Computed values

tetragonal Pb₂IBrF₂ (#129), (110) surface / band alignment in G0W0 (on r2SCAN's bands) / quasiparticle ionisation energy (IE) from G_0W_0: 7.20 eV / electron affinity from one-shot GW: 3.59 eV